## ZnInGaO4 (R3m), interstitial As, ordered model, charge +3
r2SCAN results
remark: rough, as an atom is too loosely held to be harmonic
force constant k of the As–O stretch (3 nearest O atoms): 13.2 eV/Å²
force constant k of the As–Zn stretch (3 nearest Zn atoms): 5.1 eV/Å²